First-principles data

At the PBEsol level, Sc3MnS4 (Pm-3m) shows an incompressibility of 103 GPa.
According to vdW-DF3-opt2, the (001) MoV3 surface (#63) (6.4 Å slab) has a DOS within ~0.2 eV of E_F of 1.288 states/eV per atom.
At the r2SCAN+SOC level, the (11-20) MoW3C4 surface (#187) (4.3 Å slab) (remark: doubtful: it includes the strain energy of another functional's geometry) shows a surface formation energy of 3.94 J m-2.
At the r²SCAN level, Si substituting for P in KMoPO5Cl (P4/nmm) (1 in 4) (remark: doubtful: the result may have an error that comes from the set-up or the analysis) shows a maximum site-projected spin moment of 0.387 μ_B.
According to MACE-MPA-0 (machine-learned potential), the (100) surface of RbCuO2 (C2/c) (9.6 Å film) has a surface formation energy of 0.59 J m-2.
According to r²SCAN, Y2Ni8InSnAl4 (C2/m) has an incompressibility of 91 GPa.
At the r2SCAN+SOC level, Al5NiTi (#160) shows a DOS within ~0.4 eV of E_F of 0.492 states/eV per atom.
At the N12 level, InPt4Pd4 (#139) shows a volume of 15.4 Å³ per atom.
According to MACE-MPA-0 (machine-learned potential), a neutral Ga vacancy defect (Vac_Ga) (site 2 of 8) in Ga8As7Sb (#6) (vs. pure elements, 32 atoms/cell) has an energy of formation of 1.93 eV.
According to PBEsol, VHfO4 (#12) has a G_H of 51.27 GPa, an E_VRH of 138.2 GPa, a maximum site-projected spin moment of 0.754 μ_B, a polycrystalline Poisson's ratio ν (Hill average) of 0.348, a v_L (polycrystal) of 5.897 km/s and a polycrystalline shear wave velocity of 2.847 km/s.
At the HSE03 level, the (001) surface of MgRuO4 (P2/c) (7.6 Å film) shows a valence band maximum below the vacuum level of 6.78 eV.
At the r2SCAN+SOC level, the (11-20) PtSbSe surface (#156) (7.8 Å slab) shows a vacuum work function of 4.71 eV.
At the TASK level, Ga4TeS3 (#8) (remark: doubtful) shows a hole conductivity effective mass (directional harmonic mean) of 0.439 m₀.
According to r²SCAN, the (110) surface of TaIr (P4/mmm) (4.0 Å film) has an average nearest-neighbour interatomic distance of 2.693 Å, a distance between the top and bottom atomic planes of the slab of 1.958 Å and a minimum interatomic distance of 2.693 Å.
At the r²SCAN level, a neutral O vacancy defect (Vac_O) (site 3 of 7) in Al2GeSiO7 (#9) (vs. pure elements, 44 atoms/cell) shows an energy of formation of 6.75 eV.
According to LDA, the (010) surface of YNbN2 (Pnma) (8.1 Å film) (remark: doubtful: it includes the strain energy of another functional's geometry) has a surface formation energy of 2.43 J m-2.
At the HSE06 level, the (11-20) IrScBaO6 surface (#149) (8.0 Å slab) shows a calculated bandgap of 0.00 eV.
According to r²SCAN, Cr on the vanadium site (Cr_V) (8-fold site) in V5BGe3 (#193) (1 of 20 replaced) has a DOS within ~0.4 eV of E_F of 0.727 states/eV per atom.
According to WC, a slab model of the (11-20) surface of AuLaAs (thickness ≈ 9 Å, indices referred to the ordered cell, Cu substituted for the outermost Au) has a vacuum work function of 2.93 eV.
At the LDA level, a neutral Te vacancy defect (Vac_Te) in a sheet of Sn2S3Te (supercell of 36 atoms) shows a calculated maximum bandgap in the neighbourhood of the Fermi energy of 0.511 eV and a calculated occupied-unoccupied gap of 0.000 eV.
At the TASK level, GaIrSc (#189) shows a DOS within ~0.2 eV of E_F of 0.569 states/eV per atom.
At the r2SCAN+D3(BJ) level, Re on the Hg site (Re_Hg) in SnHgCu2Te4 (#121) (1 of 4 replaced) (remark: doubtful: the moment doesn't fit the electron count, so bands are partly filled on this k-mesh) shows a net magnetic moment of the simulation cell (spin only) of 0.630 μ_B and a maximum site-projected spin moment of 0.376 μ_B.
At the rVV10 level, neutral Rb on the Cs site (Rb_Cs) in K2RbCsCl4 (#10) (vs. pure elements, 32 atoms/cell) (remark: doubtful: it includes the strain energy of another functional's geometry) shows an energy of formation of 0.05 eV.
At the HSE06 level, Zn on the Al site (Zn_Al) (site 3 of 3) in Al2InAg3Se6 (#82) (1 of 4 replaced) shows a calculated maximum bandgap in the neighbourhood of the Fermi energy of 1.595 eV and a calculated occupied-unoccupied gap of 0.000 eV.